{"compound": "interstitial O near the interface of amorphous HfO2 on amorphous In3GaZn2O8", "system": "5.4 Å into the amorphous In3GaZn2O8 from interface 2, bonded to 2 O at charge +2, bonded to 2 In + 1 Zn at charge -2", "method": "r2SCAN", "remark": "one site in one model; its depth differs with its charge; the same calculation in HSE06 missed its lab check", "effective correlation energy U_eff at charge state +1 [eV]": -0.26}
{"compound": "the transition state in the aqueous cleavage of the Hf-O bond of Hf(OH)3-OHf(OH)3 (a cluster model of HfO2) by water", "system": "2 further explicit waters, in pure water, hydrolysis; at this point: Hf-O breaks", "method": "B3LYP-D4/C-PCM", "Hf-O bond distance (bond to the leaving group) [Å]": 3.234, "imaginary frequency magnitude [cm^-1]": 95}
{"compound": "zinc-blende ZnS", "space_group": "F4̄3m, #216", "system": "I replacing S, atoms exchanged with reservoirs of the pure elements", "method": "HSE06", "remark": "not checked against measurements", "formation energy ΔEf with the Fermi level at the center of the bandgap [eV]": 1.46, "q minimizing the formation energy E_f(q) at EF = Eg/2 above the VBM [e]": 1, "E_form at the VBM (q = +1) [eV]": -0.22}
{"compound": "amorphous Ta2O5 with 4.7 OH per nm²", "system": "C atom (in C6H19N3OTa; bonded to 3 H and N; one of 6 alike) of the adsorbed product of the step O-Ta(NMe2)4* + H2O → O-Ta(NMe2)3(OH)* + HNMe2 (earlier: Ta(NMe2)5 binds at O-H and loses NMe2 as HNMe2), coverage 0.79 per nm²", "method": "PBEsol ΔSCF on r2SCAN+rVV10 geometries", "remark": "not checked against measurements; one small patch, and a learned potential made the glass; the surface is metastable, as it has a lower form; the product may have lower forms", "C 1s core-level shift referenced to C with 3 H neighbours and one N neighbour in Ta(NMe2)5 vapour [eV]": -0.42}
{"compound": "gaseous Hf(C6H10NO)2(NEt2)2 (C6H10NO has SMILES CN=C(C)C=C(C)[O-])", "system": "from the crystal, s.g. C2/c, 2 f.u./primitive cell, hypothetical packing copied from the Zr compound", "method": "rev-vdW-DF2", "minimum harmonic wave number [cm^-1]": 30}
{"compound": "4H-SiC (P63mc) with Cd on 6.25% of the Si sites (3.0×10²¹ cm⁻³)", "system": "periodic array of neutral dopants, site beside 4 C (hexagonal), at the undoped r2SCAN lattice, site symmetry 3m, no spin-orbit coupling", "method": "TASK on r2SCAN geometries", "remark": "not checked against measurements; another form is close in energy, and other methods may prefer it", "supercell magnetic moment per dopant atom [μ_B]": 0.30, "local magnetization on Cd [μ_B]": 0.04, "magnetic moment on the nearest neighbors of Cd [μ_B]": 0.16}
{"compound": "InSb (indium antimonide)", "system": "Bi replacing In, dopant-favourable growth limit, (Δμ_Bi, Δμ_In) = (0, -0.38) eV with respect to the elements", "method": "r2SCAN+rVV10 with HSE06 band edges", "remark": "an unsure finite-size correction; a lower state may be missing; not checked against measurements", "E_form at the VBM (q = +2) [eV]": 0.80, "E_form at the VBM (q = +1) [eV]": 0.73, "formation energy ΔEf with the Fermi level at the center of the bandgap [eV]": 0.92}
{"compound": "monoclinic HfO2", "space_group": "P21/c", "system": "Y on Hf's site next to a vacancy of O, on the O site with 3 Hf neighbours at a mean 2.08 Å, net spin 0 μB at charge -1 and 1 μB at charge -2", "method": "HSE06", "remark": "the pair isn't bound at some charges; the host also self-traps holes; such energies were too low in their lab check", "vertical luminescence energy for valence-band hole capture, initial defect charge -2 [eV]": 4.78}
{"compound": "amorphous mixed oxide of indium, gallium and zinc in the atomic proportions 2:3:1", "system": "O atom (bonded to 1 In and 3 Ga; 3.00 Å from the defect) at an O vacancy holding one H (charge -1; as H on metal; the missing O was bonded to 1 In, 1 Ga and 2 Zn; nearest metals Zn at 1.8 Å, Zn at 1.9 Å, Ga at 2.1 Å, In at 2.4 Å and In at 3.4 Å)", "method": "LAK on r2SCAN geometries", "remark": "such values missed their lab check; a learned potential made the glass; metals trap two of the electrons, and in HSE06 such forms are almost never as stable as charge +1", "¹⁷O quadrupolar coupling constant C_Q [MHz]": 2.86}
{"compound": "As dangling-bond defect (two As–Ga back bonds, one As–In) after Cl addition, in the interfacial region of Al₂O₃ on In₀.₅Ga₀.₅As(110)", "system": "In₀.₅Ga₀.₅As side of interface 2, the lower (110) face of In₀.₅Ga₀.₅As against Al₂O₃, 1.0 Å in", "method": "HSE06", "remark": "one site in one model; the site was built around H, so may be tight; a lower structure may be missing; the passivant also bonds to other atoms; a nearby site is lower; a lower state of another sort isn't counted; not checked against measurements", "E_bind of Cl (isolated-atom reference, positive = stable against loss of the atom), same charge 0 with and without the atom [eV]": 1.40, "energy gain upon attaching an isolated chlorine atom with the electron chemical potential at the VBM of In₀.₅Ga₀.₅As [eV]": 1.28, "Cl removal energy referenced to the free atom at EF = (Ec + Ev)/2 of In₀.₅Ga₀.₅As (positive if bound) [eV]": 1.02, "BE w.r.t. free Cl atom (positive = bound, EF at In₀.₅Ga₀.₅As CB edge) [eV]": 0.76}
{"compound": "3C-silicon carbide", "space_group": "F4̄3m, #216", "system": "pair made of N replacing C and the Si vacancy, 3C polytype, charge -1, spin 1, about C3v symmetry, nucleus: Si with 4 C at 1.82 to 1.91 Å, 1.82 Å from the atom with the most spin, mean of 3 alike", "method": "HSE06", "spin-up minus spin-down electron count in the atom's Voronoi cell [electrons]": 0.002, "s-orbital spin population in the atom's PAW sphere [electrons]": -0.003, "spin-up minus spin-down p occupation in the atom's PAW sphere [electrons]": -0.006, "integrated d spin density inside the atomic PAW sphere [electrons]": 0.007}
{"compound": "CO₂(ads) → CO(ads) + O(ads) on Ru(101̄5) with a preadsorbed CO density of 8.9 nm⁻²", "system": "slab cell with a surface area of 1.35 nm²", "method": "rev-vdW-DF2", "remark": "not checked against measurements; the layer rearranges into a higher form than its reference, and a lower one may exist; the search may have missed a lower arrangement of the layer", "reaction energy with each species adsorbed separately [eV]": -0.44}